First-principles data

We ran r²SCAN on intermetallic Nb3WMo3 in Fmm2 (uniaxial strain ε = -2.25% along [010]) and found that its distance from Nb to its farthest first-shell neighbor is 3.317 angstrom and its mean ε_trans is 0.817 %.
When intermetallic Nb4Mo3Ru in Pmmm (ε_biax = -1% in the (001) plane) is calculated with r²SCAN, the distance from Nb to its farthest first-shell neighbor is 2.818 angstrom and the (001) out-of-plane strain is 1.009 %.
We ran HSE06+D3 on triclinic NbS3 and found that its distance from Nb to its farthest first-shell neighbor is 2.648 angstrom.
We ran r²SCAN on TaNbB3 (tantalum niobium boride) in Amm2 (uniaxial strain ε = +1.5% along [010]) and found that its distance from Nb to its farthest first-shell neighbor is 2.547 angstrom and its mean ε_trans is -0.365 %.
When NbW2Mo8 in C2/m (-1.2% biaxial strain in the (001) plane) is calculated with r²SCAN, the distance from Nb to its farthest first-shell neighbor is 2.784 angstrom and the (001) out-of-plane strain is 1.210 %.
When intermetallic NbCu3Al in Cmcm (uniaxial strain ε = -1.5% along [001]) is calculated with r²SCAN, the distance from Nb to its farthest first-shell neighbor is 3.319 angstrom and the mean ε_trans is 0.667 %.
When Ti3Nb3Ge4 (titanium niobium germanide) in Amm2 (ε_biax = +2% in the (001) plane) is calculated with r²SCAN, the distance from Nb to its farthest first-shell neighbor is 2.756 angstrom and the (001) out-of-plane strain is -1.368 %.
When Hf3NbO8 (hafnium niobium oxide) in Cmmm (uniaxial strain ε = +3% along [010]) is calculated with r²SCAN, the distance from Nb to its farthest first-shell neighbor is 2.188 angstrom and the mean ε_trans is -0.577 %.
We ran r2SCAN+D3(BJ) on Nb2WMoSe8 (niobium tungsten molybdenum selenide) in Pmm2 (uniaxial strain ε = +1.5% along [100]) and found that its distance from Nb to its farthest first-shell neighbor is 2.586 angstrom and its mean ε_trans is -0.311 %.
When intermetallic Ti2NbAl9 in C2/m (ε_biax = +1% in the (001) plane) is calculated with r²SCAN, the distance from Nb to its farthest first-shell neighbor is 2.900 angstrom and the (001) out-of-plane strain is -0.548 %.
When intermetallic Nb5Ni in Cmmm (uniaxial strain ε = +1% along [001]) is calculated with r²SCAN, the distance from Nb to its farthest first-shell neighbor is 3.332 angstrom and the mean ε_trans is -0.339 %.
We ran r2SCAN+D3(BJ) on PtNb2S6 in C2/m (+2.4% biaxial strain in the (001) plane) and found that its distance from Nb to its farthest first-shell neighbor is 2.598 angstrom and its (001) out-of-plane strain is -0.626 %.
When Ta3NbO6 (tantalum niobium oxide) in P-1 (uniaxial strain ε = +1.2% along [100]) is calculated with r²SCAN, the distance from Nb to its farthest first-shell neighbor is 2.296 angstrom and the mean ε_trans is -0.284 %.
We ran r²SCAN on intermetallic Ta8Nb3 in C2/m (ε_biax = -1% in the (001) plane) and found that its distance from Nb to its farthest first-shell neighbor is 2.890 angstrom and its (001) out-of-plane strain is 1.151 %.
We ran HSE on N-Nb2O5 (ε_biax = +3% in the (100) plane) (remark: doubtful: the result may have an error that comes from the set-up or the analysis) and found that its distance from Nb to its farthest first-shell neighbor is 2.370 angstrom.
We ran r²SCAN on intermetallic Ti5Nb in Amm2 (uniaxial strain ε = -3% along [001]) and found that its distance from Nb to its farthest first-shell neighbor is 3.539 angstrom and its mean ε_trans is 1.144 %.
When Nb3TaVN5 in Cm (-2% biaxial strain in the (001) plane) is calculated with r²SCAN, the distance from Nb to its farthest first-shell neighbor is 2.292 angstrom and the (001) out-of-plane strain is 1.258 %.
When intermetallic Nb12InAl3 in Pmmm is calculated with r²SCAN, the distance from Nb to its farthest first-shell neighbor is 3.263 angstrom.
When Nb3SnC (niobium tin carbide) in Cmcm (ε_biax = +3% in the (100) plane) is calculated with r²SCAN, the distance from Nb to its farthest first-shell neighbor is 2.244 angstrom and the (100) out-of-plane strain is -3.658 %.
When Sc2TaNbO8 in Pnc2 (+2.4% biaxial strain in the (001) plane) is calculated with r²SCAN, the distance from Nb to its farthest first-shell neighbor is 2.164 angstrom and the (001) out-of-plane strain is -1.907 %.
We ran r²SCAN on Nb3VO10 in P1 (+0.8% biaxial strain in the (001) plane) and found that its distance from Nb to its farthest first-shell neighbor is 2.330 angstrom and its (001) out-of-plane strain is -0.470 %.
When Nb2Co7 in C2/m (at 10 GPa) is calculated with GGA-PBEsol, the distance from Nb to its farthest first-shell neighbor is 3.187 angstrom and the relative volume change is -3.820 %.
When TiNb2MoS8 in Imm2 is calculated with r2SCAN+D3(BJ), the distance from Nb to its farthest first-shell neighbor is 2.466 angstrom.
We ran r²SCAN on intermetallic NbPd2 in Immm (ε_biax = +2.4% in the (001) plane) and found that its distance from Nb to its farthest first-shell neighbor is 2.899 angstrom and its (001) out-of-plane strain is -1.744 %.